DFT results

- MnHfAs2 [P-3m1], P substituting for As (next to 6 Hf), 25% P: DFT (PBEsol) a-axis length 3.637 Å, lattice constant c 11.74 Å, mean dopant–neighbour distance over the 6 closest atoms 2.542 Å, change in cell volume per atom -3.797 %